DFT results

Formula, Symmetry, System, Method, Remark, Volume [Å³ per atom]
rhombohedral Ag₃Ru₄, R-3m, -1% equibiaxial strain in (0001), GGA-PBEsol, -, 14.6
monoclinic La₄AgPdSn₈, Cm, -, MACE-MPA-0 (machine-learned potential), -, 27.8
gamma′-Ni₃Al, Pm-3m, uniaxial strain ∥ [111]: +0.8%, PET-OMat-S (machine-learned potential), -, 11.3
monoclinic Sr₂Mg₂ZnHg₃Si₄, Pm, -, GGA-PBEsol, -, 21.3
chalcopyrite CuBSe₂, -, -, HSE, -, 17.0
Sr3RuFe2Se9, P-3m1, -, GGA-PBEsol, doubtful, 22.9
orthorhombic WTi₂IrO₈, Cmm2, under 10 GPa, GGA-PBEsol, -, 10.3
trigonal VSn₄S₆Se₄, P3m1, -, BEEF-vdW, -, 25.9